First-principles data

Compound	Symmetry	Method	E_mix (ref. GaAl4N5 and GaSc4N5, both I-4) [meV per atom]
monoclinic GaSc2Al2N5	C2	optPBE-vdW	43.72